## a-SiO2 with 4.1 F atoms/nm², etch step (*O)2SiF2 + HF(g) + H2O(g) → (*O)SiF3 + *OH + H2O(g) (HF breaking the Si-O back bond, with H2O as the proton's relay; once the site has reacted with 1 HF), Si site with initial bond lengths Si-F 1.56, 1.57 Å and Si-O 1.60, 1.60 Å, breaking the 1.60 Å bond, 1.45 nm² cell
RPBE//r2SCAN+rVV10 results
remark: not checked against measurements; one patch of a glass that a learned potential made; one site of one small amorphous model; the surface is metastable, as it has a lower form
E_coads (both molecules before reaction, negative when bound): -0.21 eV
relative energy of the separated products (separated reactants = 0): -0.24 eV
ΔE (separated reactants → adsorbed products): -0.45 eV
energy required to desorb the volatile reaction product: 0.21 eV

## β-Si3N4(0001) with 6.0 OH and 6.0 NH per nm², etch step (*N)SiF3 + HF(g) + H2O(g) → *NH + H2O(g) + SiF4(g) (HF breaking the last Si-N back bond, with H2O as the proton's relay; once the site has reacted with 2 HF), 1.50 nm² cell
HSE06-D3(BJ)//r2SCAN+rVV10 with a ωB97M-V cluster correction results
remark: not checked against measurements; the adsorbed state has already changed a bond; the reference surface relaxed to a lower form; the surface is metastable, as it has a lower form
E_coads (both molecules before reaction, negative when bound): -1.12 eV